First-principles data

Compound	Space group	Case	Functional	mh* (harmonic average over directions) [mₑ]	Polycrystalline shear modulus in the Voigt-Reuss-Hill approximation [GPa]	E_VRH [GPa]	C11 [GPa]	C12 [GPa]
LiVRhTl	F-43m	on the lattice of LiTaRhTl	PBEsol	0.323	25.40	70.63	135.7	93.01